CuPbSeF [P4/nmm, no. 129]; optB88-vdW (remark: doubtful); electron effective mass m*: 0.29 m₀
ScSeF [P63mc]; hybrid DFT (HSE06); electron effective mass m*: 1.37 m₀